The F_Se defect in CdGa4As4Se [R3m] was studied in r2SCAN with HSE06 band edges (remark: further charges may be stable), where its (-/+) level relative to the valence band maximum equals 0.69 eV and its (-/+) level's depth below the conduction band minimum equals 0.42 eV. The Dy_Li defect in LiNbCl6 [R-3] was studied in r2SCAN+rVV10 with HSE06 band edges (remark: further charges may be stable; The perfect crystal gains by a distortion that a defect or a carrier set off in another calculation, so it is probably unstable at 0 K, and these numbers are for the undistorted form; 4f levels left out), where its (+/2+) level relative to the valence band maximum equals 2.46 eV and its (+/2+) level's depth below the conduction band minimum equals 0.67 eV. The Si_Ga defect in CuGaOS [P2_1/c] was studied in r2SCAN with HSE06 band edges, where its (0/+) level relative to the valence band maximum equals 1.31 eV and its (0/+) level's depth below the conduction band minimum equals 0.03 eV. In on P's site in Sr3In2P4 [Pnnm] (site 4g at 0.25 0.83 0) was studied in hybrid DFT (HSE06) (remark: further charges may be stable), where its (+/4+) level relative to the valence band maximum equals 0.03 eV, its (+/4+) level's depth below the conduction band minimum equals 1.29 eV, its (0/+) level relative to the valence band maximum equals 0.37 eV, its (0/+) level's depth below the conduction band minimum equals 0.96 eV, its (-/0) level relative to the valence band maximum equals 0.71 eV and its (-/0) level's depth below the conduction band minimum equals 0.61 eV. Cd vacancy in Cd3BeTe4 [I-42m] (site 2a at 0 0 0) was studied in hybrid DFT (HSE06), where its (2-/-) level relative to the valence band maximum equals 0.57 eV and its (2-/-) level's depth below the conduction band minimum equals 1.50 eV. Within hybrid DFT (HSE06), the v_Ba defect in Ba2Nb2O7 [Cmc2_1] (crystallographic site 4a located at 0, 0.05, 0) is found to have a (+/2+) level relative to the valence band maximum of 0.79 eV, a (+/2+) level's depth below the conduction band minimum of 3.46 eV, a (0/+) level relative to the valence band maximum of 1.10 eV, a (0/+) level's depth below the conduction band minimum of 3.16 eV, a (2-/0) level relative to the valence band maximum of 1.21 eV and a (2-/0) level's depth below the conduction band minimum of 3.05 eV. The Mg_Ga defect in HgGa4P4Se [R3m] (crystallographic site 3a located at 0, 0, 0.59) was studied in r2SCAN with HSE06 band edges, where its (-/0) level relative to the valence band maximum equals 0.05 eV and its (-/0) level's depth below the conduction band minimum equals 1.58 eV. Within hybrid DFT (HSE06), F on O's site in PbTiO3 [C2/c] (site 8f at 0.14 0.22 0.85) is found to have a (0/+) level relative to the valence band maximum of 3.27 eV and a (0/+) level's depth below the conduction band minimum of 0.58 eV. The Si_Al defect in YAB (YAl3(BO3)4) was studied in hybrid DFT (HSE06), where its (0/+) level relative to the valence band maximum equals 6.30 eV, its (0/+) level's depth below the conduction band minimum equals 1.07 eV, its (-/0) level relative to the valence band maximum equals 6.60 eV and its (-/0) level's depth below the conduction band minimum equals 0.77 eV. The H_i defect in FrSc(SeO4)2 [P-3] was studied in r2SCAN with HSE06 band edges, where its (-/+) level relative to the valence band maximum equals 3.25 eV and its (-/+) level's depth below the conduction band minimum equals 2.96 eV. Within r2SCAN with HSE06 band edges, Ga on La's site in rhombohedral LaGaO3 [R-3c] is found to have a (0/+) level relative to the valence band maximum of 0.98 eV, a (0/+) level's depth below the conduction band minimum of 4.49 eV, a (2-/0) level relative to the valence band maximum of 3.36 eV and a (2-/0) level's depth below the conduction band minimum of 2.11 eV. Within r2SCAN+rVV10 with HSE06 band edges, the Cr_Pd defect in PdGeO4 [C2/m] is found to have a (+/2+) level relative to the valence band maximum of 0.21 eV, a (+/2+) level's depth below the conduction band minimum of 2.90 eV, a (0/+) level relative to the valence band maximum of 0.79 eV, a (0/+) level's depth below the conduction band minimum of 2.32 eV, a (-/0) level relative to the valence band maximum of 2.08 eV and a (-/0) level's depth below the conduction band minimum of 1.03 eV. Ni on Sr's site in β-SrCN2 [R-3m] was studied in r2SCAN with HSE06 band edges, where its (0/+) level relative to the valence band maximum equals 0.59 eV, its (0/+) level's depth below the conduction band minimum equals 3.79 eV, its (-/0) level relative to the valence band maximum equals 2.82 eV, its (-/0) level's depth below the conduction band minimum equals 1.56 eV, its (2-/-) level relative to the valence band maximum equals 3.60 eV and its (2-/-) level's depth below the conduction band minimum equals 0.78 eV. Within r2SCAN+rVV10 with HSE06 band edges, the H_i defect in ScSbTe3 [Pnma] is found to have a (-/+) level relative to the valence band maximum of 0.56 eV and a (-/+) level's depth below the conduction band minimum of 0.59 eV. The Se_i defect in In2TeSe4 [I4/m] was studied in r2SCAN+rVV10 with HSE06 band edges, where its (+/2+) level relative to the valence band maximum equals 0.58 eV, its (+/2+) level's depth below the conduction band minimum equals 1.48 eV, its (0/+) level relative to the valence band maximum equals 0.58 eV, its (0/+) level's depth below the conduction band minimum equals 1.47 eV, its (2-/0) level relative to the valence band maximum equals 1.72 eV and its (2-/0) level's depth below the conduction band minimum equals 0.33 eV. Within hybrid DFT (HSE06), interstitial Th in Th2O(PO4)2 [Cmce] is found to have a (2+/4+) level relative to the valence band maximum of 3.27 eV, a (2+/4+) level's depth below the conduction band minimum of 3.68 eV, a (+/2+) level relative to the valence band maximum of 5.36 eV and a (+/2+) level's depth below the conduction band minimum of 1.59 eV. Within hybrid DFT (HSE06), interstitial H in As2Se2S [C2/m] is found to have a (-/+) level relative to the valence band maximum of 0.97 eV and a (-/+) level's depth below the conduction band minimum of 0.14 eV. The Cu_Na defect in Na2CuH3 [Cmce] (Wyckoff site 8f, x = 0, y = 0.05, z = 0.15) was studied in r2SCAN with HSE06 band edges, where its (0/+) level relative to the valence band maximum equals 0.36 eV, its (0/+) level's depth below the conduction band minimum equals 3.29 eV, its (2-/0) level relative to the valence band maximum equals 3.04 eV and its (2-/0) level's depth below the conduction band minimum equals 0.61 eV. Within hybrid DFT (HSE06), the v_O defect in AgCuAl2O4 [P-6m2] (2g site at (0, 0, 0.18)) (remark: further charges may be stable) is found to have a (+/2+) level relative to the valence band maximum of 0.12 eV, a (+/2+) level's depth below the conduction band minimum of 2.22 eV, a (0/+) level relative to the valence band maximum of 0.62 eV and a (0/+) level's depth below the conduction band minimum of 1.72 eV. Within r2SCAN with HSE06 band edges, the N_O defect in Pb(OH)I [Pnma] is found to have a (+/2+) level relative to the valence band maximum of 0.69 eV, a (+/2+) level's depth below the conduction band minimum of 3.00 eV, a (0/+) level relative to the valence band maximum of 0.74 eV, a (0/+) level's depth below the conduction band minimum of 2.94 eV, a (-/0) level relative to the valence band maximum of 0.89 eV and a (-/0) level's depth below the conduction band minimum of 2.79 eV. Li on Zn's site in CsErZnSe3 [Cmcm] was studied in hybrid DFT (HSE06) (remark: further charges may be stable; 4f levels left out), where its (-/+) level relative to the valence band maximum equals 0.19 eV and its (-/+) level's depth below the conduction band minimum equals 2.85 eV. Within r2SCAN with HSE06 band edges, the v_Ca defect in CaB2C2 [I4/mcm] is found to have a (-/0) level relative to the valence band maximum of 0.02 eV, a (-/0) level's depth below the conduction band minimum of 0.97 eV, a (2-/-) level relative to the valence band maximum of 0.08 eV and a (2-/-) level's depth below the conduction band minimum of 0.91 eV. Within PBE0, Ca on Ga's site next to interstitial Ga in β-Ga2O3 [C2/m] is found to have a (0/2+) level relative to the valence band maximum of 4.38 eV. The Ta_In defect in Sr2InTaO6 [C2/m] was studied in hybrid DFT (HSE06) (remark: further charges may be stable), where its (+/2+) level relative to the valence band maximum equals 4.84 eV, its (+/2+) level's depth below the conduction band minimum equals 0.89 eV, its (0/+) level relative to the valence band maximum equals 5.16 eV, its (0/+) level's depth below the conduction band minimum equals 0.57 eV, its (-/0) level relative to the valence band maximum equals 5.21 eV and its (-/0) level's depth below the conduction band minimum equals 0.51 eV. Within r2SCAN+rVV10 with HSE06 band edges, the Se_Te defect in BiSiTe3 [P-31m] is found to have a (2-/0) level relative to the valence band maximum of 1.17 eV and a (2-/0) level's depth below the conduction band minimum of 0.01 eV. Within hybrid DFT (HSE06), the Cl_O defect in Li2PdO2 [Immm] (remark: further charges may be stable) is found to have a (0/+) level relative to the valence band maximum of 2.36 eV and a (0/+) level's depth below the conduction band minimum of 0.84 eV. Sb on Se's site in GaSe [P-6m2] (site 2i at 2/3 1/3 0.15) was studied in DD-RSH-CAM, where its (-/0) level relative to the valence band maximum equals 0.45 eV and its (-/0) level's depth below the conduction band minimum equals 1.76 eV. Within hybrid DFT (HSE06), the N_Se defect in LaBiCu2O2Se2 [P4mm] (crystallographic site 1a located at 0, 0, 0.48) is found to have a (-/0) level relative to the valence band maximum of 0.37 eV and a (-/0) level's depth below the conduction band minimum of 0.64 eV. Within DD-RSH-CAM, the Mg_Ga defect in BiIn2GaS6 [P2_1/m] is found to have a (-/+) level relative to the valence band maximum of 0.71 eV and a (-/+) level's depth below the conduction band minimum of 2.28 eV. The In_Cd defect in Cu2CdSnSe2S2 [C2] was studied in r2SCAN with HSE06 band edges, where its (0/+) level relative to the valence band maximum equals 0.85 eV and its (0/+) level's depth below the conduction band minimum equals 0.01 eV. Within hybrid DFT (HSE06), interstitial H in Ca5Si2O8(CO3) [P21/c] is found to have a (-/+) level relative to the valence band maximum of 4.16 eV and a (-/+) level's depth below the conduction band minimum of 2.23 eV. Interstitial H in PbIBr [Pnma] was studied in DD-RSH-CAM, where its (-/+) level relative to the valence band maximum equals 2.33 eV and its (-/+) level's depth below the conduction band minimum equals 1.30 eV.